First-principles data

B2 TiOs in Pm-3m was studied in r2SCAN, where its elastic constant C44 equals 126.4 GPa, its Poisson's ratio (Hill average) equals 0.270, its longitudinal speed of sound in a polycrystal equals 5.853 km/s, its transverse speed of sound in a polycrystal equals 3.286 km/s and its elastic Debye temperature equals 445.0 K.
Within PBEsol, Al$_{5}$InP$_{6}$ in P31m is found to have a density of 2.846 g/cm³, a mean distance to the nearest neighbour of 2.378 Å, a lattice constant a of 6.763 Å, a lattice constant c of 6.415 Å and a mean distance from the P site to its 4 nearest neighbours of 2.398 Å.